Simulation summary

clean m-ZrO2(-111), surface Zr atom (bonded to 6 O, and to C of the adsorbate; 1.1 Å below the adsorbate-free surface's top heavy atom) beside intact adsorbed CO, adsorbate coverage of 0.75 per nm² | r2SCAN ΔSCF on r2SCAN+rVV10 geometries (remark: its lab check passed, but had no case like this; less sure for a transition metal in a compound) | Zr 3d5/2 relative binding energy (substrate line set to zero): 0.19 eV | Zr 3d5/2 initial-state shift vs. the substrate line: 0.14 eV | final-state term of ΔEB(Zr 3d5/2) relative to the substrate peak: 0.05 eV